Calculated properties

With rev-vdW-DF2, we obtain for Nb4CrMoB4 in P4/m (on the lattice of Nb4CrCuB4) a density of states within about 0.2 eV of the Fermi level of 0.338 states/eV per atom. Calculations on trigonal Hf$_2$Nb$_3$MoC$_4$ in P3m1 with r2SCAN (remark: doubtful: the average over energy may be far from the value at the Fermi level itself, and can even change the other way) yield a density of states within about 0.2 eV of the Fermi level of 0.663 states/eV per atom. Calculations on trigonal Ge$_2$Ga$_2$Te$_5$ in P$\bar{3}$m1 (under biaxial strain of +0.5% in the (0001) plane) with r²SCAN+rVV10 yield a density of states within about 0.2 eV of the Fermi level of 0.327 states/eV per atom and a mean in-plane stress, positive in tension of 0.458 GPa. With M06-SX, we obtain for Pt3CuAl4 in Pmmm a density of states within about 0.2 eV of the Fermi level of 0.184 states/eV per atom.